Calculated properties

compound	space group	case	functional	remark	surface formation energy [J/m^2]
Li2GaPTe	P4/mmm	(110) surface, 5.1 Å film	r2SCAN	doubtful: it includes the strain energy of another functional's geometry	0.3